{"compound": "SiO2 on Si0.75Ge0.25(001) pseudomorphic to Si", "system": "Si dangling bond (backed by two Si and one Ge, a model of the Pb1 centre) near the interface, 1.0 Å into the Si0.75Ge0.25 from interface 1, total charge 0, reaction: Si-H + H′2 → Si-H′ + HH′", "method": "r²SCAN + harmonic transition-state theory", "remark": "one path at one site in one model; only H's modes are counted; no tunnelling; the same calculation in HSE06 missed its lab check", "kinetic isotope effect on the forward rate, hydrogen over deuterium (at 125 °C)": 2.3, "kinetic isotope effect on the forward rate, hydrogen over deuterium (at 400 °C)": 2.1, "kinetic isotope effect on the reverse rate, hydrogen over deuterium (at 125 °C)": 2.0, "kinetic isotope effect on the reverse rate, hydrogen over deuterium (at 400 °C)": 2.0}
{"compound": "near-interface Si dangling-bond defect backed by one N and two C at nitrided SiO2 on 4H-SiC(11-20)", "system": "0.6 Å into the 4H-SiC from interface 1, total charge 0, reaction: Si-H → bare Si + H on a nearby anion", "method": "r²SCAN + harmonic transition-state theory", "remark": "one path at one site in one model; only H's modes are counted; no tunnelling; the same calculation in HSE06 missed its lab check", "kinetic isotope effect on the forward rate, hydrogen over deuterium (at 125 °C)": 2.1, "kinetic isotope effect on the forward rate, hydrogen over deuterium (at 400 °C)": 1.7}
{"compound": "a Ga dangling bond (backed by three N) near the interface of Si3N4 on the polar faces of Al0.25Ga0.75N", "system": "0.6 Å into the Al0.25Ga0.75N from interface 1, the metal face, (0001), of Al0.25Ga0.75N against Si3N4, total charge +1, reaction: Ga-H + H on an anion → bare Ga + H2", "method": "r²SCAN + harmonic transition-state theory", "remark": "one path at one site in one model; only H's modes are counted; no tunnelling; not checked against measurements", "kinetic isotope effect on the forward rate, hydrogen over deuterium (at 125 °C)": 3.4, "kinetic isotope effect on the forward rate, hydrogen over deuterium (at 400 °C)": 2.2, "kinetic isotope effect on the reverse rate, hydrogen over deuterium (at 125 °C)": 2.0, "kinetic isotope effect on the reverse rate, hydrogen over deuterium (at 400 °C)": 1.9}
{"compound": "O dangling bond with one Si back-bond near the SiO2/Si(001) interface (model 2)", "system": "3.4 Å into the amorphous SiO2 from interface 2, total charge 0, reaction: O-H → bare O + H in a nearby bond", "method": "r²SCAN + harmonic transition-state theory", "remark": "one path at one site in one model; an end point may not be fully relaxed; only H's modes are counted; no tunnelling; not checked against measurements", "kinetic isotope effect on the forward rate, hydrogen over deuterium (at 125 °C)": 4.6, "kinetic isotope effect on the forward rate, hydrogen over deuterium (at 400 °C)": 2.7, "kinetic isotope effect on the reverse rate, hydrogen over deuterium (at 125 °C)": 2.5, "kinetic isotope effect on the reverse rate, hydrogen over deuterium (at 400 °C)": 1.8}
{"compound": "Si2N2O on a Si(001) substrate", "system": "Si dangling bond (backed by three Si, a centre of the Pb family) near the interface, 0.8 Å into the Si from interface 1, total charge +1, reaction: among the atoms of Si-H + H in a bond of the channel, a step that breaks Si-H and forms Si-Si and H-H", "method": "r²SCAN + harmonic transition-state theory", "remark": "one path at one site in one model; a more direct path may be much lower; only H's modes are counted; no tunnelling; the same calculation in HSE06 missed its lab check", "kinetic isotope effect on the forward rate, hydrogen over deuterium (at 125 °C)": 1.7, "kinetic isotope effect on the forward rate, hydrogen over deuterium (at 400 °C)": 1.5, "kinetic isotope effect on the reverse rate, hydrogen over deuterium (at 125 °C)": 2.6, "kinetic isotope effect on the reverse rate, hydrogen over deuterium (at 400 °C)": 2.2}
{"compound": "Ge dangling bond backed by two Si and one Ge near the interface of SiO2 on relaxed Si0.25Ge0.75(001)", "system": "1.4 Å into the Si0.25Ge0.75 from interface 1, total charge 0, reaction: Ge• + HF → Ge-F + H", "method": "r²SCAN + harmonic transition-state theory", "remark": "one path at one site in one model; the released atom ends up bonded, not free; only H's modes are counted; no tunnelling; not checked against measurements", "kinetic isotope effect on the forward rate, hydrogen over deuterium (at 125 °C)": 5.4, "kinetic isotope effect on the forward rate, hydrogen over deuterium (at 400 °C)": 2.8, "kinetic isotope effect on the reverse rate, hydrogen over deuterium (at 125 °C)": 2.6, "kinetic isotope effect on the reverse rate, hydrogen over deuterium (at 400 °C)": 1.8}
{"compound": "regular Al–O linkage near the interface of an amorphous Al2O3 film on a bixbyite In2O3(001) surface", "system": "0.4 Å into the amorphous Al2O3 from interface 1, total charge 0, reaction: Al-O + H2O → Al-OH + H-O", "method": "r²SCAN + harmonic transition-state theory", "remark": "one path at one site in one model; the bonds that change differ from those named; only H's modes are counted, with one too many at the saddle; no tunnelling; not checked against measurements", "kinetic isotope effect on the forward rate, hydrogen over deuterium (at 125 °C)": 2.0, "kinetic isotope effect on the forward rate, hydrogen over deuterium (at 400 °C)": 1.4, "kinetic isotope effect on the reverse rate, hydrogen over deuterium (at 125 °C)": 2.2, "kinetic isotope effect on the reverse rate, hydrogen over deuterium (at 400 °C)": 1.6}
{"compound": "regular Hf–O bond near the interface between amorphous InGa3Zn2O8 and amorphous HfO2 on top of it", "system": "3.0 Å into the amorphous HfO2 from interface 1, total charge 0, reaction: Hf-O + H2 → Hf-H + H-O", "method": "r²SCAN + harmonic transition-state theory", "remark": "one path at one site in one model; the reactants have a lower arrangement; only H's modes are counted; no tunnelling; not checked against measurements", "kinetic isotope effect on the forward rate, hydrogen over deuterium (at 125 °C)": 2.7, "kinetic isotope effect on the forward rate, hydrogen over deuterium (at 400 °C)": 2.2}
{"compound": "a Ge dangling bond (backed by three O) near the interface of GeO2 on Ge(001)", "system": "3.7 Å into the amorphous GeO2 from interface 2, total charge 0, reaction: Ge-H → bare Ge + H on a nearby anion", "method": "r²SCAN + harmonic transition-state theory", "remark": "one path at one site in one model; only H's modes are counted; no tunnelling; not checked against measurements", "kinetic isotope effect on the forward rate, hydrogen over deuterium (at 125 °C)": 2.4, "kinetic isotope effect on the forward rate, hydrogen over deuterium (at 400 °C)": 1.8}
{"compound": "an O vacancy near the interface of amorphous SiO2 on amorphous InGaZnO4 (model 2)", "system": "6.4 Å into the amorphous InGaZnO4 from interface 2, total charge +1, reaction: H in the O vacancy → the vacancy + H on a nearby anion", "method": "r²SCAN + harmonic transition-state theory", "remark": "one path at one site in one model; only H's modes are counted; no tunnelling; not checked against measurements", "kinetic isotope effect on the forward rate, hydrogen over deuterium (at 125 °C)": 1.5, "kinetic isotope effect on the forward rate, hydrogen over deuterium (at 400 °C)": 1.4, "kinetic isotope effect on the reverse rate, hydrogen over deuterium (at 125 °C)": 4.2, "kinetic isotope effect on the reverse rate, hydrogen over deuterium (at 400 °C)": 2.4}
{"compound": "near-interfacial V_O in an amorphous HfO2/SiO2 bilayer, both layers amorphous", "system": "5.5 Å into the amorphous HfO2 from interface 1, total charge +1, reaction: H in the O vacancy → the vacancy + H on a nearby anion", "method": "r²SCAN + harmonic transition-state theory", "remark": "one path at one site in one model; only H's modes are counted; no tunnelling; not checked against measurements", "kinetic isotope effect on the forward rate, hydrogen over deuterium (at 125 °C)": 1.7, "kinetic isotope effect on the forward rate, hydrogen over deuterium (at 400 °C)": 1.5}
{"compound": "threefold-coordinated Si atom (Si_3≡Si•) near the interface of HfO2/SiO2 on Si(001)", "system": "0.6 Å into the Si from interface 4, the lower (001) face of Si against SiO2, total charge 0, reaction: Si• + H2O → Si-OH + H", "method": "r²SCAN + harmonic transition-state theory", "remark": "one path at one site in one model; the released atom ends up bonded, not free; only H's modes are counted; no tunnelling; not checked against measurements", "kinetic isotope effect on the forward rate, hydrogen over deuterium (at 125 °C)": 6.7, "kinetic isotope effect on the forward rate, hydrogen over deuterium (at 400 °C)": 3.0, "kinetic isotope effect on the reverse rate, hydrogen over deuterium (at 125 °C)": 2.0, "kinetic isotope effect on the reverse rate, hydrogen over deuterium (at 400 °C)": 1.7}
{"compound": "oxygen vacancy near the Al2SiO5/GaN(0001) interface", "system": "5.0 Å into the amorphous Al2SiO5 from interface 1, the Ga face, (0001), of GaN against Al2SiO5, total charge +1, reaction: H in the O vacancy → the vacancy + H on a nearby anion", "method": "r²SCAN + harmonic transition-state theory", "remark": "one path at one site in one model; only H's modes are counted, with one too many at the saddle; no tunnelling; not checked against measurements", "kinetic isotope effect on the forward rate, hydrogen over deuterium (at 125 °C)": 0.6, "kinetic isotope effect on the forward rate, hydrogen over deuterium (at 400 °C)": 0.8}
{"compound": "near-interfacial V_O in an amorphous Al2O3/In3GaZn2O8 bilayer, both layers amorphous", "system": "2.2 Å into the amorphous Al2O3 from interface 1, total charge +2, reaction: H in the O vacancy + H on a nearby anion → the vacancy + H2", "method": "r²SCAN + harmonic transition-state theory", "remark": "one path at one site in one model; the reactants have a lower arrangement; only H's modes are counted, with one too many at the saddle; no tunnelling; not checked against measurements", "kinetic isotope effect on the forward rate, hydrogen over deuterium (at 125 °C)": 1.9, "kinetic isotope effect on the forward rate, hydrogen over deuterium (at 400 °C)": 1.4}
{"compound": "regular Al-O bond near the interface of Al2O3 on GaN(0001)", "system": "1.6 Å into the amorphous Al2O3 from interface 1, the Ga face, (0001), of GaN against Al2O3, total charge 0, reaction: among the atoms of Al-O + H2, a step that breaks Ga-O, O-Al and H-H and forms Ga-H and O-H", "method": "r²SCAN + harmonic transition-state theory", "remark": "one path at one site in one model; a more direct path may be much lower; only H's modes are counted; no tunnelling; not checked against measurements", "kinetic isotope effect on the forward rate, hydrogen over deuterium (at 125 °C)": 2.4, "kinetic isotope effect on the forward rate, hydrogen over deuterium (at 400 °C)": 2.1, "kinetic isotope effect on the reverse rate, hydrogen over deuterium (at 125 °C)": 2.2, "kinetic isotope effect on the reverse rate, hydrogen over deuterium (at 400 °C)": 1.7}
{"compound": "a Ga dangling bond (backed by two As and one O) near the interface of Al2O3 on cation-terminated In0.5Ga0.5As(001)", "system": "0.5 Å into the In0.5Ga0.5As from interface 1, the upper cation-terminated (001) face of In0.5Ga0.5As against Al2O3, total charge +1, reaction: Ga-H + H on an anion → bare Ga + H2", "method": "r²SCAN + harmonic transition-state theory", "remark": "one path at one site in one model; only H's modes are counted, with one too many at the saddle; no tunnelling; not checked against measurements", "kinetic isotope effect on the forward rate, hydrogen over deuterium (at 125 °C)": 2.0, "kinetic isotope effect on the forward rate, hydrogen over deuterium (at 400 °C)": 1.4, "kinetic isotope effect on the reverse rate, hydrogen over deuterium (at 125 °C)": 1.1, "kinetic isotope effect on the reverse rate, hydrogen over deuterium (at 400 °C)": 1.2}